First-principles data

1. Ba2Lu2CuAgS6 in Amm2: MS0 (remark: doubtful: it includes the strain energy of another functional's geometry) ΔE_mix vs. Cmcm BaLuCuS3 and Cmcm BaLuAgS3 1.188 meV/atom